Calculated properties

Co$_{4}$HfTaSi$_{4}$ (Cmmm), in the Co$_{4}$HfZrSi$_{4}$ lattice | RPBE | mean density of states in a window of roughly ±0.2 eV centred on E$_{F}$: 0.586 states/eV per atom
Ta$_{3}$NbC$_{4}$ (Cmmm), +3% equibiaxial strain in (001), other strain components zero | GGA-PBEsol | mean density of states in a window of roughly ±0.2 eV centred on E$_{F}$: 0.352 states/eV per atom | energy difference ΔE with respect to the unstrained lattice: 44.80 meV per atom | average in-plane normal stress (+ tensile, − compressive): 21.08 GPa
HfTiSi4 (F222) | r²SCAN | mean density of states in a window of roughly ±0.2 eV centred on E$_{F}$: 0.326 states/eV per atom
CoSbO$_{4}$ (I$\bar{4}$m2), +1.6% equibiaxial strain in (100) | r2SCAN+rVV10 | mean density of states in a window of roughly ±0.2 eV centred on E$_{F}$: 0.203 states/eV per atom | spin polarization near E$_{F}$: 32.35 %
nickeline (NiAs) (P63/mmc), -3% biaxial strain in the (0001) plane | r²SCAN | mean density of states in a window of roughly ±0.2 eV centred on E$_{F}$: 0.451 states/eV per atom
ZnAuGe$_{2}$ (Pmn2$_{1}$) | GGA-PBE | mean density of states in a window of roughly ±0.2 eV centred on E$_{F}$: 0.406 states/eV per atom
InGaNAs (Pm) | GGA-PBE | mean density of states in a window of roughly ±0.2 eV centred on E$_{F}$: 0.104 states/eV per atom
HfZrSe$_{3}$Te (P3m1), +0.5% equibiaxial strain in (0001) | LDA | mean density of states in a window of roughly ±0.2 eV centred on E$_{F}$: 0.194 states/eV per atom